DFT results

Within GFN1-xTB (tight binding), ordered Al0.25Ga0.75P (P-43m) is found to have an energy of mixing from AlP and GaP in the F-43m structure of -34.48 meV/atom.